Simulation summary

With r²SCAN molecular dynamics, we obtain for the recoil ejection of Cl from the surface of Si0.5Ge0.5(100)-(2×1), with one H on each dimer atom, then modified (H replaced by Cl: 0.8 per nm²) (kick along the outward normal to the Cl atom, which has 1 Cl-Si bond to the surface and is outermost, 1.22 nm² cell at 0 K, one trajectory after a recoil of 4.978 eV) a force pulling the Cl atom back toward the surface at 10.2 fs of 2.48 eV/Å, a force pulling the Cl atom back toward the surface at 22.52 fs of 2.22 eV/Å, a force pulling the Cl atom back toward the surface at 35.72 fs of 1.78 eV/Å, a force pulling the Cl atom back toward the surface at 53.32 fs of 1.11 eV/Å and a force pulling the Cl atom back toward the surface at 77.52 fs of 0.41 eV/Å. With r²SCAN molecular dynamics, we obtain for the recoil ejection of Cl from the surface of hydroxylated monoclinic HfO2(001), with 7.6 bridging OH per nm², then modified (OH replaced by Cl: 0.9 per nm²) (kick along the outward normal to the Cl atom, which has 2 Cl-Hf bonds to the surface and is outermost, 1.06 nm² cell at 0 K, one trajectory after a recoil of 6.525 eV) a force pulling the Cl atom back toward the surface at 8.8 fs of 1.73 eV/Å, a force pulling the Cl atom back toward the surface at 17.8 fs of 1.80 eV/Å, a force pulling the Cl atom back toward the surface at 28.3 fs of 1.43 eV/Å, a force pulling the Cl atom back toward the surface at 38.8 fs of 1.10 eV/Å, a force pulling the Cl atom back toward the surface at 50.8 fs of 0.82 eV/Å and a force pulling the Cl atom back toward the surface at 62.8 fs of 0.59 eV/Å.